Crystal, Symmetry, System, Theory, Remark, Result
Y3Ir, Pnma, "r²SCAN geometry, c < a < b setting", r²SCAN, -, mean Fermi velocity vF 1.94 ×10⁵ m/s
O in place of one Mo atom 2.3 Å below the Mo/Si-terminated tetragonal MoSi2(110) surface, -, O relaxes off the site, BEEF-vdW on rescaled rev-vdW-DF2 geometries, the same calculation in rev-vdW-DF2 missed its lab check on pure metals, "formation energy of substitutional O on the Mo site relative to H2O(g) − H2(g) and Mo(s) 3.84 eV; impurity segregation energy, E(this site) − E(same site type 4.6 Å deep) -0.32 eV"
bare RuAl(110) surface, -, "surface Ru atom (bonded to 6 Al and 4 Ru, and to Cl of the adsorbate; 0.1 Å above the adsorbate-free surface's top heavy atom; one of 5 alike) beside reacted TiCl4 (split into Cl3Ti (on Al and Ru) and Cl (on Al and Ru)), coverage = 1.00/nm2", r2SCAN ΔSCF on r2SCAN+rVV10 geometries, "its lab check passed, but had no case like this; its calibration, in a metal, may not carry over; other products may be lower", "Ru 3d5/2 core-level binding energy (CLBE, Fermi-level reference, aligned to one measured peak) 278.63 eV"
"Ru(0001)-p(2×2)-O (θ = 1/4, hcp sites)", -, "C atom (in C6H14NSi; bonded to 3 H and C; one of 4 alike) of reacted SiH3(NiPr2) (split into C6H14NSi (on O and Ru) and 3 × H (on Ru)), coverage = 0.99/nm2", r2SCAN on r2SCAN+rVV10 geometries, other products may be lower; the hole is probably overscreened in this small cell, "q_Bader(C) with the core hole (hole charge included) -1.10 e; ΔN_Bader of the adsorbate (core-hole state minus ground state, overestimates charge transfer) 0.36"
aqueous species Zn(C4H4O6)(OH)(H2O)3⁻, -, "distorted trigonal bipyramidal, singlet, ligand bound by 1 carboxyl O, protonated at alcohol O ×2; ligand, in any protonation state: L-tartrate", ωB97M-V/SMD//B3LYP-D4 with no outer waters, -, Zn-O(carboxyl) bond order (Wiberg) 0.14; WBI of the Zn–O(hydroxide) bond 0.26; lowest Zn–O(H2O) WBI 0.08; max Wiberg BO for Zn–aqua bonds 0.12
Al3Sc, Pm-3m, "free-standing 0.46 nm diameter [111] nanowire, 7 atoms per repeat, as Al5Sc2", RPBE on rescaled r2SCAN geometries, "partly reconstructed from the ideal cut; its moments gain little, and may vanish with more k-points", DOS at EF 0.752 states/(eV atom)
SiO2 on Si0.75Ge0.25(001) strained to Si, -, "model's 2 Si atoms bonded to two Si, one Ge and one H in the Si0.75Ge0.25 in a stack", PBEsol on HSE06 geometries, atoms' shifts narrowly missed their lab check; one small model of the interface; the alloy is an ordered stand-in; the frozen core made Si's shifts 12% too large in test molecules, "average Si 2p binding-energy shift in the initial-state approximation, referenced to the mean of the silicon atoms inside the Si0.75Ge0.25 -0.36 eV; lowest initial-state Si 2p BE shift with respect to the average line position in the Si0.75Ge0.25 interior -0.40 eV; maximum initial-state Si 2p binding energy shift relative to the average line inside the Si0.75Ge0.25 -0.31 eV"
RhSi, Pnma, "randomly distributed Si vacancies, 3.0 defects per 100 lattice sites, i.e. 6% of the Si sublattice", PBEsol, -, density 8.09 g/cc; volume dilatation referred to a perfect lattice of as many sites (uncertain by no less than 0.5 percentage points) -1.8 %
oxygen vacancy near the Al2O3/Si(001) interface, -, "1.4 Å into the amorphous Al2O3 from interface 1, the upper (001) face of Si against Al2O3, at a site bonded to 2 Al + 1 Si, Fermi level at the VBM of Si, against O2 molecules", HSE06, one site in one model; a lower structure may be missing; not checked against measurements, "ΔEf, charge state +2 4.81 eV"
"Ce-substituted Pca2₁ ZrO2, 6.25% of cation sites", -, "uniform switching through the tetragonal structure, (111) film, ε_biax = +2%, one quasirandom Zr30Ce2O64 cell", PBEsol, not checked against measurements; the tetragonal structure is distorted, "ferroelectric switching energy barrier 22.5 meV per formula unit; ΔE(reversed − initial), same dopant site occupancy -2.6 meV per formula unit; spontaneous polarisation along c, taken as half the switched charge 45.6 μC/cm²"
tetragonal (P42/nmc) ZrO2 with Gd on 3.12% of the cation sites and Ta on 3.12% of the cation sites, -, "stress-free, one quasi-random Zr30GdTaO64 cell", HSE06 on r2SCAN+rVV10 geometries, the same calculation in r2SCAN+rVV10 missed its lab check, relative energy (polar Pca2_1 phase = 0) 28.4 meV per formula unit
wurtzite Al0.67Sc0.33N with Y on 8.33% of the cation sites, -, "(0001) film at 0% biaxial strain, one quasi-random Al28Sc16Y4N48 cell, lowest unconstrained path found for polarization reversal in 48 formula units", r2SCAN+rVV10, -, V/N_cation at the transition state 24.12 Å³; c/a ratio in the transition-state geometry 1.513; computed band gap Eg (at the transition state) 2.85 eV
oxidative addition (OA) saddle point of the gas-phase reaction Ru(CO)4 + SiH2Cl2 → Ru(SiH2Cl)Cl(CO)4, -, singlet reaction channel, ωB97X-D3(BJ), -, distance between the Si and Cl atoms of the bond being broken 2.23 Å; Si-Cl Mayer bond order (breaking bond) 0.74; forming Ru–Si bond length 2.63 Å; Mayer bond order of the forming Ru-Si bond 0.48; forming Ru–Cl bond length 2.46 Å; Mayer bond order of the forming Ru-Cl bond 0.57
ionization of [In(CH3N5)(OH)(H2O)4]²⁺ in water to H⁺ and the conjugate base [In(CH3N5)(OH)2(H2O)3]⁺, -, "ligand, in any protonation state: 5-aminotetrazolate", r2SCAN-D4/SMD//B3LYP-D4 with no outer waters and a literature proton hydration energy, the same calculation in ωB97M-V/SMD missed its lab check; the method's mean absolute error on like measurements is 4.0 log units, pK_a at 25 °C 3.8
H2F3⁻ attack on cluster-modeled low-k organosilicate (Si(CH3)(OH)2-OSiH3) in water with Si-O bond rupture, -, "extra explicit waters: 3, etchant: 1 M, mechanism: associative", ωB97M-V/SMD//B3LYP-D4, this method missed its lab check, "product-complex free energy at 25 °C, referenced to the free reactants 17.3 kJ/mol"
amorphous Al2O3 surface with an OH density of 7.2 nm⁻², -, "reaction Ru(C6H6)(chd) → Ru(C6H6)* + chd (with further changes of bonds; Ru(C6H6)(chd) = (benzene)(1,3-cyclohexadiene)ruthenium), supercell area 1.11 nm², p_gas = 10 Pa", transition-state theory on rev-vdW-DF2//r2SCAN+rVV10, this method missed its lab check on sticking probabilities; a lower path may exist; crowded by its periodic images; includes a surface proton's move; one patch of a glass that a learned potential made; other bonds change too; the slab has a lower form; with estimated vibrations, "log₁₀ of the net reaction rate per surface site (s⁻¹) at 150 °C, side reactions ignored -17.7; log₁₀ of the net reaction rate per surface site (s⁻¹) at 250 °C, side reactions ignored -14.8; log₁₀ of the net reaction rate per surface site (s⁻¹) at 350 °C, side reactions ignored -12.8; log₁₀ of the net reaction rate per surface site (s⁻¹) at 450 °C, side reactions ignored -11.3"
HfN, Fm-3m, F(i) migration, RPBE on rescaled r2SCAN geometries, not checked against measurements, activation barrier for 3D migration neglecting zero-point vibrational energy 1.61 eV; migration energy Em for three-dimensional diffusion including r2SCAN ZPE 1.58 eV
"SiO2(101) (α-cristobalite, 4.9 single silanols per nm² as prepared) after adsorption of HCl to a coverage of 0.6 per nm²", -, "removal of one surface atom as H2O(g), surface unit cell of 1.63 nm²", r2SCAN+rVV10, not checked against measurements; an upper bound, "minimum removal energy over the sites sampled, any ligands coming from the surface 0.66 eV"
"aqueous conversion of [Ce(H2PO4)(OH)(H2O)6]²⁺ (dodecahedral, singlet, ligand bound by 1 phosphoryl O, protonated at phosphoryl O ×2) to [Ce(H2PO4)(OH)(H2O)5]²⁺ (square antiprismatic, singlet, ligand bound by 2 phosphoryl O, protonated at phosphoryl O ×2)", -, "balanced by liquid water; ligand, in any protonation state: phosphate", LC-ωPBE-D3(BJ)/SMD//B3LYP-D4 with no outer waters, not checked against measurements, ΔG° at 25 °C -1.5 kJ/mol
gas-phase reaction SiMe3(nBu) → SiHMe3 + C4H8, -, C4H8: 1-butene, ωB97M-V//PBE0-D3(BJ), not checked against measurements, ΔH_298K for the reaction 120.9 kJ/mol; Gibbs free energy of reaction at 298 K and 1 bar 72 kJ/mol; Gibbs free energy of reaction at 500 K and 1 bar 37 kJ/mol; Gibbs free energy of reaction at 700 K and 1 bar 2 kJ/mol
ScSi, Cmcm, scandium vacancy (V(Sc)), PBEsol, the same calculation in r2SCAN missed its lab check on diffusion in compounds, "a-axis diffusion barrier 2.24 eV; sum of defect formation energy and migration barrier along a, stoichiometric crystal at 300 °C 4.50 eV; Em along b 2.82 eV; total diffusion barrier along the b axis including defect formation, at stoichiometry and 300 °C 5.08 eV; Em along c 2.24 eV; activation energy for diffusion along c (formation + migration), stoichiometric crystal at 300 °C 4.50 eV"
isolated neutral Nb–Xe atom pair, -, "Xe → Nb (at rest), vs. E_lab, classical scattering on the repulsive part of V(r), lowest state found", scalar-relativistic r2SCAN, not checked against measurements, nuclear stopping cross section per target atom at a projectile energy of 241 eV 690 eV Å²; nuclear stopping cross section per target atom at a projectile energy of 724 eV 1270 eV Å²; nuclear stopping cross section per target atom at a projectile energy of 2413 eV 2270 eV Å²; nuclear stopping cross section per target atom at a projectile energy of 7240 eV 3660 eV Å²
gas-phase dissociation AlMe2Et → AlMeEt + CH3, -, -, r2SCAN-D4//ωB97X-D3(BJ), not checked against measurements, D_0 3.24 eV
*SiF2CH3 → *CH3 + *SiF2 on the Si-terminated (111) facet of C54-TiSi2, -, -, r2SCAN+rVV10//rev-vdW-DF2, not checked against measurements, ΔE of reaction with adsorbates at infinite separation 0.33 eV